Computed values

## Al₅Cu₃Sc₂(010) slab [Cmc2₁]
DFT-r2SCAN results
surface energy: 1.5 J m⁻²

## Sc₂Ba₂O₅(010) slab [Pbam]
DFT-r2SCAN results
surface energy: 0.8 J m⁻²

## Ni₂CoCa₄C₅(100) slab [C2/m]
r2SCAN+rVV10 results
surface energy: 1.2 J m⁻²

## In₈MgLa₂(112) slab [P4/mmm]
DFT-r2SCAN results
surface energy: 0.7 J m⁻²

## Rh₅Ru₄(211) slab [I4/mmm]
DFT-r2SCAN results
surface energy: 2.9 J m⁻²

## SnV6O12 [R-3], (11-20) surface
DFT-r2SCAN results
remark: perhaps lowered by a distortion
surface energy: 0.9 J m⁻²

## BeCaSe₂(100) slab [Fdd2]
DFT-r2SCAN results
surface energy: 0.3 J m⁻²

## Ga₅CoSc(102) slab [P4/mmm], treated as non-magnetic
DFT-r2SCAN results
surface energy: 1.3 J m⁻²